Computed values

When Cl solute diffusion along the fcc-Cu Σ7 (321)/[-111] symmetric tilt GB is calculated with RPBE (remark: the same calculation in r2SCAN missed its lab check), the energy of the substitutional Cl above the most stable state of Cl there is 0.08 eV, the energy of the pair of substitutional Cl and a vacancy on Cu sites above the most stable state of Cl there is 0.00 eV and the energy of the Cl interstitial or interstitialcy above the most stable state of Cl there is 0.46 eV.